First-principles data

r2SCAN with HSE06's shift gives a-LaSiMgO<sub>x</sub>N<sub>y</sub> (La:Si:Mg = 67:22:11, O:N = 78:22) (remark: a learned potential made the glass) a calculated Tauc gap of 3.60 eV and a n (λ = 633 nm) of 2.090.
r2SCAN+rVV10 predicts that amorphous Zr64Lu18Y11Al7 oxynitride with 32% N (remark: a learned potential made the glass) has a gravimetric density of 6.098 g/cm³, a Young's modulus of 130 GPa, a mean coordination of the cations of 5.90, an average bond length of 2.178 Å and a formation energy per atom (E<sub>form</sub>) of -2.98 eV atom⁻¹.
r2SCAN+D3 gives a-Ge<sub>0.115</sub>As<sub>0.12</sub>Se<sub>0.765</sub> (remark: a learned potential made the glass) a formation energy per atom (ΔE<sub>f</sub>) of -0.0572 eV atom⁻¹.
r2SCAN+rVV10 predicts that a-Hf<sub>0.76</sub>Al<sub>0.16</sub>Ti<sub>0.08</sub>O<sub>1.92</sub> (remark: a learned potential made the glass) has a gravimetric density of 8.271 g/cm³, a Young's modulus of 136 GPa, a mean coordination of the cations of 6.07, an average bond length of 2.053 Å and a formation energy per atom (E<sub>form</sub>) of -3.61 eV atom⁻¹.